Q: What does transition-state theory on rev-vdW-DF2//r²SCAN+rVV10 (no better than guessing on published processes) give for the initial uptake of tetrakis(dimethylamido)hafnium with no inhibitor on bare W(110) versus 4H-SiC(0001), with one OH on each top Si atom (precursor at 10 Pa) (remark: this method missed its lab check on sticking probabilities; first steps on ideal surfaces, not a film's selectivity; this approach missed its lab check on selectivity; uptake on W(110) may be too high; uptake on hydroxylated SiC may be too high)?
A: The decades of uptake selectivity, W(110) over hydroxylated SiC, at 150 °C is 1.1, the decades of uptake selectivity, W(110) over hydroxylated SiC, at 250 °C is 3.1 and the decades of uptake selectivity, W(110) over hydroxylated SiC, at 350 °C is 4.4.